DFT results

At the r²SCAN+rVV10 with HSE06 band edges level, the Mo3Te4(10-11)/Ta2O5(111) contact (remark: this method failed a lab check: a barrier's change between two metals on one substrate) shows an electron barrier of 1.58 eV and a hole barrier of 3.11 eV. At the r²SCAN with hybrid band edges level, amorphous Hf0.9Ti0.1O2 on SiGe (remark: a learned potential made the glass; this method failed its lab check) shows an electron barrier of 1.867 eV and a hole barrier of 3.077 eV.